Relaxed structures from a DFT study of Ru(cymene)(tmm) adsorbed on Ru(0001) precovered with 7.5 NH per nm²

They can include metastable forms and reference structures, such as a clean host or a free molecule. Learned potentials proposed many of the starting structures, and made any amorphous part.

A slab (C14H32N12Ru101), relaxed in rev-vdW-DF2 with the first 50 atoms held:
159
Lattice="13.5531 0 0 -6.7765 11.7373 0 0 0 27.5" pbc="T T F"
Ru 0 1.565 6
Ru 2.711 1.565 6
Ru 5.421 1.565 6
Ru 8.132 1.565 6
Ru 10.842 1.565 6
Ru -1.355 3.912 6
Ru 1.355 3.912 6
Ru 4.066 3.912 6
Ru 6.777 3.912 6
Ru 9.487 3.912 6
Ru -2.711 6.26 6
Ru 0 6.26 6
Ru 2.711 6.26 6
Ru 5.421 6.26 6
Ru 8.132 6.26 6
Ru -4.066 8.607 6
Ru -1.355 8.607 6
Ru 1.355 8.607 6
Ru 4.066 8.607 6
Ru 6.776 8.607 6
Ru -5.421 10.955 6
Ru -2.711 10.955 6
Ru 0 10.955 6
Ru 2.711 10.955 6
Ru 5.421 10.955 6
Ru 1.355 0.782 8.138
Ru 4.066 0.782 8.138
Ru 6.777 0.782 8.138
Ru 9.487 0.782 8.138
Ru 12.198 0.782 8.138
Ru 0 3.13 8.138
Ru 2.711 3.13 8.138
Ru 5.421 3.13 8.138
Ru 8.132 3.13 8.138
Ru 10.843 3.13 8.138
Ru -1.355 5.477 8.138
Ru 1.355 5.477 8.138
Ru 4.066 5.477 8.138
Ru 6.777 5.477 8.138
Ru 9.487 5.477 8.138
Ru -2.711 7.825 8.138
Ru 0 7.825 8.138
Ru 2.711 7.825 8.138
Ru 5.421 7.825 8.138
Ru 8.132 7.825 8.138
Ru -4.066 10.172 8.138
Ru -1.355 10.172 8.138
Ru 1.355 10.172 8.138
Ru 4.066 10.172 8.138
Ru 6.777 10.172 8.138
Ru 5.405 1.582 10.239
Ru 10.874 1.556 10.23
Ru 4.069 3.92 10.239
Ru 8.113 6.244 10.226
Ru 0.016 6.266 10.241
Ru 5.427 6.252 10.249
Ru 1.356 8.59 10.235
Ru 4.06 8.614 10.232
Ru -2.689 10.962 10.232
Ru 5.409 10.968 10.233
Ru -0.021 1.537 10.279
Ru 2.739 1.552 10.3
Ru 8.147 1.563 10.283
Ru -1.362 3.916 10.282
Ru 1.364 3.918 10.267
Ru 6.754 3.928 10.312
Ru 9.505 3.905 10.29
Ru -2.714 6.248 10.282
Ru 2.716 6.253 10.298
Ru -4.073 8.605 10.28
Ru -1.317 8.594 10.27
Ru 6.792 8.607 10.293
Ru -5.414 10.949 10.274
Ru 0.006 10.951 10.289
Ru 2.714 10.956 10.296
Ru 1.364 0.86 12.336
Ru 0.074 3.068 12.324
Ru 8.077 3.162 12.344
Ru -2.648 7.841 12.323
Ru 2.609 3.095 12.411
Ru 1.367 5.445 12.377
Ru 5.352 7.808 12.36
Ru 2.738 7.872 12.366
Ru -1.401 10.127 12.365
Ru 4.144 10.121 12.366
Ru 4.062 0.741 12.492
Ru 6.855 0.772 12.464
Ru 9.432 0.767 12.466
Ru 12.229 0.791 12.485
Ru 5.43 3.11 12.461
Ru 10.85 3.188 12.467
Ru -1.408 5.449 12.467
Ru 9.544 5.437 12.46
Ru 4.039 5.5 12.462
Ru 6.803 5.475 12.485
Ru -0.015 7.855 12.502
Ru 8.161 7.889 12.471
Ru -4.091 10.13 12.479
Ru 6.836 10.14 12.47
Ru 1.363 10.23 12.479
N 3.957 3.887 13.634
N 5.479 1.546 13.691
N 10.818 1.603 13.67
N 0.018 6.191 13.655
N 5.398 6.323 13.682
N 8.212 6.275 13.68
N 1.428 8.634 13.681
N -2.698 10.859 13.71
N 5.442 10.896 13.675
N 8.141 0.005 13.802
N -2.707 4.694 13.8
N -5.412 9.391 13.792
H 5.475 1.523 14.718
H 10.799 1.594 14.697
H 3.965 3.859 14.66
H 0.046 6.183 14.681
H 5.423 6.309 14.707
H 8.224 6.289 14.706
H 1.43 8.629 14.707
H -2.693 10.86 14.737
H 5.417 10.879 14.701
H 8.123 0.015 14.829
H -2.711 4.698 14.826
H 8.108 9.402 14.817
H 1.815 0.158 15.247
H 3.548 7.654 15.365
H 0.49 1.244 15.697
C 1.431 0.801 16.058
H 2.153 1.621 16.202
C 3.757 7.731 16.449
H 6.469 7.274 16.635
C 6.211 8.331 16.725
C 4.849 8.731 16.688
H 4.04 6.734 16.818
C 4.536 10.119 16.848
H 3.494 10.443 16.836
H 2.831 8.031 16.962
C 7.237 9.29 17
H 8.262 8.934 17.126
H -3.719 10.559 17.101
C 5.571 11.053 17.12
C 6.953 10.675 17.154
H 12.085 0.358 17.321
C 1.235 0.002 17.358
C -4.207 11.189 17.864
H 3.256 0.28 18.09
H 0.842 0.694 18.126
Ru 5.746 9.449 18.606
H -4.334 10.587 18.776
H 4.461 7.371 20.026
C 4.442 8.462 20.073
H 6.927 7.474 20.248
H 3.454 8.915 20.175
C 6.845 8.562 20.286
C 5.533 10.579 20.474
H 7.758 9.095 20.559
C 5.578 9.15 20.62
H 4.575 11.089 20.588
H 6.415 11.162 20.748

A slab (C14H32N12Ru101), relaxed in rev-vdW-DF2 with the first 50 atoms held:
159
Lattice="13.5531 0 0 -6.7765 11.7373 0 0 0 27.5" pbc="T T F"
Ru 0 1.565 6
Ru 2.711 1.565 6
Ru 5.421 1.565 6
Ru 8.132 1.565 6
Ru 10.842 1.565 6
Ru -1.355 3.912 6
Ru 1.355 3.912 6
Ru 4.066 3.912 6
Ru 6.777 3.912 6
Ru 9.487 3.912 6
Ru -2.711 6.26 6
Ru 0 6.26 6
Ru 2.711 6.26 6
Ru 5.421 6.26 6
Ru 8.132 6.26 6
Ru -4.066 8.607 6
Ru -1.355 8.607 6
Ru 1.355 8.607 6
Ru 4.066 8.607 6
Ru 6.776 8.607 6
Ru -5.421 10.955 6
Ru -2.711 10.955 6
Ru 0 10.955 6
Ru 2.711 10.955 6
Ru 5.421 10.955 6
Ru 1.355 0.782 8.138
Ru 4.066 0.782 8.138
Ru 6.777 0.782 8.138
Ru 9.487 0.782 8.138
Ru 12.198 0.782 8.138
Ru 0 3.13 8.138
Ru 2.711 3.13 8.138
Ru 5.421 3.13 8.138
Ru 8.132 3.13 8.138
Ru 10.843 3.13 8.138
Ru -1.355 5.477 8.138
Ru 1.355 5.477 8.138
Ru 4.066 5.477 8.138
Ru 6.777 5.477 8.138
Ru 9.487 5.477 8.138
Ru -2.711 7.825 8.138
Ru 0 7.825 8.138
Ru 2.711 7.825 8.138
Ru 5.421 7.825 8.138
Ru 8.132 7.825 8.138
Ru -4.066 10.172 8.138
Ru -1.355 10.172 8.138
Ru 1.355 10.172 8.138
Ru 4.066 10.172 8.138
Ru 6.777 10.172 8.138
Ru 5.41 1.578 10.221
Ru 10.872 1.557 10.229
Ru 1.354 3.916 10.237
Ru 4.071 3.916 10.249
Ru 8.116 6.247 10.228
Ru 5.436 6.254 10.243
Ru -1.337 8.613 10.25
Ru 1.36 8.592 10.226
Ru 4.058 8.607 10.248
Ru -2.688 10.978 10.239
Ru 5.403 10.97 10.243
Ru -0.025 1.548 10.289
Ru 2.726 1.553 10.282
Ru 8.138 1.559 10.291
Ru -1.351 3.901 10.261
Ru 6.775 3.934 10.284
Ru 9.498 3.908 10.297
Ru -2.733 6.253 10.251
Ru 0.018 6.277 10.274
Ru 2.714 6.258 10.266
Ru -4.069 8.604 10.286
Ru 6.78 8.602 10.294
Ru -5.422 10.949 10.281
Ru -0.012 10.946 10.328
Ru 2.715 10.963 10.298
Ru 1.357 0.822 12.33
Ru 8.088 3.175 12.34
Ru -1.41 5.454 12.336
Ru -2.644 7.82 12.344
Ru 0.051 3.125 12.378
Ru 5.413 3.132 12.351
Ru 2.709 3.153 12.357
Ru 1.37 5.465 12.384
Ru 4.083 5.481 12.361
Ru 2.71 7.843 12.359
Ru 5.35 7.811 12.379
Ru 4.131 10.123 12.375
Ru 4.052 0.81 12.456
Ru 6.847 0.78 12.5
Ru 9.424 0.778 12.468
Ru 12.219 0.817 12.494
Ru 10.867 3.201 12.463
Ru 6.762 5.446 12.501
Ru 9.557 5.452 12.464
Ru 0.008 7.811 12.476
Ru 8.158 7.892 12.465
Ru -1.398 10.147 12.491
Ru 6.832 10.133 12.473
Ru -4.131 10.162 12.47
Ru 1.388 10.241 12.494
N 10.804 1.624 13.676
N 5.431 1.656 13.663
N 1.38 3.9 13.672
N 5.339 6.28 13.689
N 8.187 6.272 13.66
N -1.393 8.525 13.718
N 1.439 8.589 13.674
N 5.436 10.909 13.674
N -2.785 10.988 13.693
N 8.157 0.009 13.821
N -2.624 4.748 13.778
N -5.416 9.391 13.805
H 10.795 1.621 14.704
H 5.346 1.702 14.69
H 1.429 3.889 14.697
H 5.323 6.291 14.715
H 8.193 6.32 14.684
H -1.386 8.541 14.745
H 1.43 8.574 14.7
H 5.421 10.904 14.7
H -2.786 10.997 14.721
H 8.207 0.014 14.846
H -2.611 4.741 14.801
H -5.412 9.412 14.831
H 3.99 3.884 15.117
H 3.183 1.517 15.293
H 7.319 2.238 15.393
H 7.32 4.568 15.71
H 6.383 0.05 16.165
C 3.878 3.954 16.203
H 9.557 3.678 16.327
C 3.146 1.653 16.379
C 7.021 2.108 16.438
H 9.557 5.458 16.457
H 3.945 4.963 16.622
C 7.599 4.545 16.782
H 2.658 0.851 16.942
C 6.497 0.869 16.882
C 3.068 2.991 16.898
C 9.133 4.532 16.878
H 7.352 6.697 16.932
Ru 4.982 2.421 17.342
C 7.061 3.235 17.321
H 5.922 5.77 17.457
C 7.021 5.788 17.459
H 9.456 4.458 17.928
H -1.769 10.571 17.894
C 6.076 0.673 18.237
C 3.139 3.078 18.329
H 7.363 5.88 18.502
C 6.661 3.058 18.67
C -1.22 11.08 18.7
H 3.212 4.064 18.794
H 2.652 2.305 18.928
H -0.394 10.419 19.009
C 6.148 1.793 19.104
H 6.661 3.899 19.361
H -1.899 11.195 19.556
H 5.766 1.697 20.122

A slab (C14H32N12Ru101), relaxed in rev-vdW-DF2 with the first 50 atoms held:
159
Lattice="13.5531 0 0 -6.7765 11.7373 0 0 0 27.5" pbc="T T F"
Ru 0 1.565 6
Ru 2.711 1.565 6
Ru 5.421 1.565 6
Ru 8.132 1.565 6
Ru 10.842 1.565 6
Ru -1.355 3.912 6
Ru 1.355 3.912 6
Ru 4.066 3.912 6
Ru 6.777 3.912 6
Ru 9.487 3.912 6
Ru -2.711 6.26 6
Ru 0 6.26 6
Ru 2.711 6.26 6
Ru 5.421 6.26 6
Ru 8.132 6.26 6
Ru -4.066 8.607 6
Ru -1.355 8.607 6
Ru 1.355 8.607 6
Ru 4.066 8.607 6
Ru 6.776 8.607 6
Ru -5.421 10.955 6
Ru -2.711 10.955 6
Ru 0 10.955 6
Ru 2.711 10.955 6
Ru 5.421 10.955 6
Ru 1.355 0.782 8.138
Ru 4.066 0.782 8.138
Ru 6.777 0.782 8.138
Ru 9.487 0.782 8.138
Ru 12.198 0.782 8.138
Ru 0 3.13 8.138
Ru 2.711 3.13 8.138
Ru 5.421 3.13 8.138
Ru 8.132 3.13 8.138
Ru 10.843 3.13 8.138
Ru -1.355 5.477 8.138
Ru 1.355 5.477 8.138
Ru 4.066 5.477 8.138
Ru 6.777 5.477 8.138
Ru 9.487 5.477 8.138
Ru -2.711 7.825 8.138
Ru 0 7.825 8.138
Ru 2.711 7.825 8.138
Ru 5.421 7.825 8.138
Ru 8.132 7.825 8.138
Ru -4.066 10.172 8.138
Ru -1.355 10.172 8.138
Ru 1.355 10.172 8.138
Ru 4.066 10.172 8.138
Ru 6.777 10.172 8.138
Ru 5.406 1.579 10.223
Ru 10.875 1.554 10.231
Ru 1.355 3.918 10.243
Ru 4.071 3.916 10.243
Ru 8.111 6.245 10.231
Ru 0.016 6.273 10.245
Ru 5.432 6.254 10.246
Ru 1.356 8.592 10.233
Ru 4.06 8.61 10.243
Ru -2.687 10.968 10.236
Ru 5.404 10.967 10.238
Ru -0.026 1.539 10.278
Ru 2.733 1.546 10.287
Ru 8.142 1.56 10.285
Ru -1.353 3.914 10.289
Ru 6.77 3.931 10.284
Ru 9.503 3.909 10.289
Ru -2.723 6.255 10.282
Ru 2.698 6.256 10.297
Ru -4.072 8.607 10.284
Ru -1.322 8.599 10.275
Ru 6.785 8.599 10.293
Ru -5.416 10.945 10.284
Ru 0.001 10.955 10.289
Ru 2.713 10.959 10.298
Ru 1.366 0.815 12.328
Ru 8.083 3.17 12.333
Ru -2.652 7.85 12.326
Ru 0.052 3.074 12.377
Ru 2.711 3.141 12.354
Ru 5.409 3.114 12.356
Ru 4.072 5.466 12.368
Ru 5.341 7.804 12.38
Ru 2.723 7.869 12.371
Ru -1.405 10.143 12.371
Ru 4.134 10.123 12.37
Ru 4.056 0.792 12.499
Ru 6.844 0.789 12.477
Ru 9.423 0.772 12.471
Ru 12.217 0.818 12.484
Ru 10.854 3.194 12.464
Ru 1.384 5.43 12.487
Ru 6.756 5.448 12.49
Ru 9.535 5.44 12.456
Ru -1.431 5.468 12.46
Ru -0.018 7.869 12.485
Ru 8.153 7.892 12.464
Ru -4.094 10.137 12.484
Ru 6.835 10.134 12.464
Ru 1.359 10.241 12.478
N 5.458 1.643 13.688
N 10.803 1.614 13.677
N 1.391 3.788 13.702
N -0.041 6.256 13.66
N 5.335 6.271 13.683
N 8.176 6.267 13.66
N 1.417 8.646 13.677
N -2.702 10.9 13.704
N 5.441 10.91 13.657
N 8.129 0.014 13.807
N 10.837 4.698 13.801
N -5.417 9.391 13.796
H 5.463 1.64 14.714
H 10.786 1.615 14.704
H 1.403 3.765 14.728
H -0.04 6.227 14.687
H 5.337 6.275 14.708
H 8.181 6.289 14.687
H 1.405 8.634 14.703
H -2.688 10.906 14.731
H 5.41 10.896 14.682
H 8.124 0.02 14.833
H -2.713 4.698 14.828
H 8.095 9.398 14.82
H 1.616 0.17 15.144
H 3.415 7.598 15.341
H 0.296 1.269 15.587
C 1.238 0.827 15.949
H 1.971 1.639 16.083
C 3.605 7.716 16.424
H 6.313 7.292 16.635
C 4.682 8.736 16.644
C 6.046 8.349 16.698
H 3.312 10.44 16.746
H 3.895 6.736 16.83
C 4.356 10.124 16.772
H 2.668 8.022 16.913
C 7.063 9.322 16.957
H -3.906 10.606 17.012
C 5.381 11.073 17.027
H 8.089 8.977 17.098
C 6.768 10.707 17.076
H 11.885 0.38 17.203
C 1.045 0.043 17.26
C -4.394 11.243 17.768
H 3.067 0.34 17.982
H 0.652 0.746 18.018
Ru 5.561 9.509 18.55
H -4.515 10.653 18.689
H 4.248 7.472 20.004
C 4.237 8.564 20.028
H 3.252 9.027 20.111
H 6.713 7.561 20.245
C 6.639 8.65 20.259
C 5.341 10.681 20.392
H 7.554 9.182 20.528
H 4.385 11.2 20.487
C 5.374 9.255 20.569
H 6.224 11.265 20.661

A slab (C14H32N12Ru101), relaxed in rev-vdW-DF2 with the first 50 atoms held:
159
Lattice="13.5531 0 0 -6.7765 11.7373 0 0 0 27.5" pbc="T T F"
Ru 0 1.565 6
Ru 2.711 1.565 6
Ru 5.421 1.565 6
Ru 8.132 1.565 6
Ru 10.842 1.565 6
Ru -1.355 3.912 6
Ru 1.355 3.912 6
Ru 4.066 3.912 6
Ru 6.777 3.912 6
Ru 9.487 3.912 6
Ru -2.711 6.26 6
Ru 0 6.26 6
Ru 2.711 6.26 6
Ru 5.421 6.26 6
Ru 8.132 6.26 6
Ru -4.066 8.607 6
Ru -1.355 8.607 6
Ru 1.355 8.607 6
Ru 4.066 8.607 6
Ru 6.776 8.607 6
Ru -5.421 10.955 6
Ru -2.711 10.955 6
Ru 0 10.955 6
Ru 2.711 10.955 6
Ru 5.421 10.955 6
Ru 1.355 0.782 8.138
Ru 4.066 0.782 8.138
Ru 6.777 0.782 8.138
Ru 9.487 0.782 8.138
Ru 12.198 0.782 8.138
Ru 0 3.13 8.138
Ru 2.711 3.13 8.138
Ru 5.421 3.13 8.138
Ru 8.132 3.13 8.138
Ru 10.843 3.13 8.138
Ru -1.355 5.477 8.138
Ru 1.355 5.477 8.138
Ru 4.066 5.477 8.138
Ru 6.777 5.477 8.138
Ru 9.487 5.477 8.138
Ru -2.711 7.825 8.138
Ru 0 7.825 8.138
Ru 2.711 7.825 8.138
Ru 5.421 7.825 8.138
Ru 8.132 7.825 8.138
Ru -4.066 10.172 8.138
Ru -1.355 10.172 8.138
Ru 1.355 10.172 8.138
Ru 4.066 10.172 8.138
Ru 6.777 10.172 8.138
Ru 5.407 1.579 10.223
Ru 10.87 1.555 10.23
Ru 1.356 3.915 10.237
Ru 8.115 6.247 10.227
Ru -2.733 6.25 10.247
Ru 5.435 6.254 10.244
Ru -1.337 8.612 10.247
Ru 1.36 8.591 10.225
Ru 4.057 8.607 10.25
Ru -2.689 10.98 10.242
Ru 5.403 10.969 10.24
Ru -0.024 1.548 10.29
Ru 2.729 1.553 10.286
Ru 8.141 1.556 10.293
Ru -1.348 3.901 10.259
Ru 4.072 3.916 10.253
Ru 6.771 3.932 10.288
Ru 9.495 3.908 10.294
Ru 0.016 6.276 10.275
Ru 2.714 6.258 10.267
Ru -4.073 8.604 10.283
Ru 6.781 8.6 10.293
Ru -5.421 10.95 10.281
Ru -0.012 10.944 10.323
Ru 2.716 10.964 10.3
Ru 1.361 0.821 12.33
Ru 8.089 3.172 12.339
Ru -1.412 5.454 12.34
Ru -2.654 7.815 12.334
Ru 0.053 3.127 12.375
Ru 5.415 3.125 12.359
Ru 2.712 3.152 12.367
Ru 10.87 3.208 12.445
Ru 1.37 5.465 12.383
Ru 4.081 5.479 12.366
Ru 2.707 7.842 12.362
Ru 5.35 7.811 12.379
Ru 4.135 10.127 12.374
Ru 4.058 0.814 12.478
Ru 6.847 0.775 12.489
Ru 9.423 0.776 12.489
Ru 12.228 0.815 12.487
Ru 6.764 5.447 12.495
Ru 9.555 5.452 12.459
Ru 0.003 7.807 12.471
Ru 8.159 7.887 12.471
Ru -1.401 10.144 12.484
Ru 6.835 10.13 12.465
Ru -4.131 10.16 12.471
Ru 1.384 10.239 12.489
N 5.46 1.65 13.684
N 10.827 1.643 13.663
N 1.378 3.902 13.676
N 5.343 6.28 13.687
N 8.185 6.259 13.665
N -1.413 8.514 13.701
N 1.429 8.586 13.67
N 5.45 10.907 13.67
N -2.782 10.979 13.696
N 8.127 0.003 13.824
N -2.639 4.742 13.78
N -5.418 9.39 13.804
H 5.442 1.644 14.71
H 10.866 1.717 14.684
H 1.4 3.895 14.7
H 5.341 6.287 14.713
H 8.19 6.28 14.691
H -1.44 8.527 14.726
H 1.39 8.611 14.696
H 5.459 10.895 14.697
H -2.772 10.964 14.723
H -2.652 4.733 14.806
H -5.416 9.412 14.83
H 1.341 11.704 14.852
H 3.372 9.34 15.166
H 10.201 0.032 15.483
H -0.204 10.015 15.558
H 9.419 2.101 16.018
H 2.991 7.085 16.108
C 3.436 9.733 16.186
C 3.482 11.137 16.367
H 12.071 1.744 16.499
H -0.09 8.433 16.529
C 0 9.524 16.514
H 6.595 0.441 16.712
H 4.5 6.948 17.036
C 9.369 2.282 17.103
C 3.469 7.342 17.066
H 9.547 3.357 17.263
C 3.478 8.827 17.29
H 8.346 2.049 17.424
C 11.832 1.906 17.564
Ru 1.779 10.286 17.561
C 0.044 11.652 17.644
C -0.258 10.25 17.728
C 3.515 11.698 17.682
H -1.591 2.977 17.777
C 10.395 1.46 17.89
H 2.94 6.817 17.875
H 12.57 1.343 18.155
H 6.765 0.519 18.552
C 3.507 9.399 18.59
C 3.572 10.813 18.792
C 0.199 9.602 18.922
H 10.219 1.647 18.964
H 0.117 8.516 18.994
H 3.46 8.741 19.46
H 3.586 11.218 19.804
H 0.158 10.146 19.867
